Computed values

Formula, System, Method, Remark, Result
2H-AlN, "C at the N position neighboring interstitial H, charge -1, spin 1/2, about Cs symmetry, nucleus: Al with 1 H at 1.80 Å, 3 N at 1.92 Å and 1 C at 1.96 Å, 1.8 Å from the atom with the most spin", PBEsol on HSE06 geometries, this charge is never the stable one, quadrupole coupling eQVzz/h of ²⁷Al -3.04 MHz; net spin on the atom (in its Voronoi cell) 0.023 electrons
sapphire (Al2O3), "Si at the Al position neighboring interstitial H, charge -1, spin 1/2, about C3 symmetry, nucleus: Al with 6 O at 1.88 to 1.96 Å, 3.1 Å from the atom with the most spin", hybrid DFT (HSE06), -, quadrupole coupling eQVzz/h of ²⁷Al 2.13 MHz; field-gradient asymmetry η 0.00; net spin on the atom (in its Voronoi cell) 0.000 electrons; net s spin on the atom (in its PAW sphere) -0.001 electrons; net p spin on the atom (in its PAW sphere) -0.001 electrons; net d spin on the atom (in its PAW sphere) -0.001 electrons